Computed values

According to BEEF-vdW on rev-vdW-DF2 geometries, an ordered monolayer of the aminosilane C10H12F5NSi (O-H* + R-SiMe2(NMe2) → O-SiMe2R* + HNMe2, R = pentafluorophenyl) on surface-hydroxylated alpha-Al2O3(0001) with bridged OH groups at an areal density of 15.3 nm⁻² (remark: not checked against measurements; a small difference, which magnifies errors; at one density or more, includes a rearrangement of the surface) has a reaction energy ΔE_r per molecule inserted into the monolayer (from 2.56 to 3.41 molecules/nm², negative if downhill) of 5.9 eV.